Calculated properties

Task: estimate the LDA on r2SCAN+rVV10 geometries result for an unsupported (112) nanosheet comprising 8 cationic layers of t-ZrO2 (P42/nmc) (indexed on a 3.6 × 3.6 × 5.2 Å cell, with 3 HCl taken up on each face per 37 Å² cell) (remark: not checked against measurements; it may have no barrier to the lower form; sensitive to the arrangement of H; only metastable).
Answer: magnitude of the vacuum-level offset between the two faces 0.00 eV

Q: What does r2SCAN on r2SCAN+rVV10 geometries give for a substrate-free HfO2 film 6 cation layers thick, cut parallel to the (010) plane of the monoclinic P21/c crystal (with 1 H2O taken up on each face per 26 Å² cell) (remark: not checked against measurements; sensitive to the arrangement of H)?
A: The magnitude of the vacuum-level offset between the two faces is 0.30 eV.

Task: estimate the r2SCAN+rVV10 result for a substrate-free Hf0.5Zr0.5O2 film 6 cation layers thick, cut parallel to the (100) plane of the monoclinic P21/c crystal (Hf and Zr in alternate planes, with 3 H2O taken up on each face per 27 Å² cell) (remark: not checked against measurements; some molecules are loosely bound and turn easily; sensitive to the arrangement of H).
Answer: magnitude of the vacuum-level offset between the two faces 0.02 eV and ionisation potential shift relative to the clean slab (measured from the bulk valence band maximum, averaged over the two faces) -1.31 eV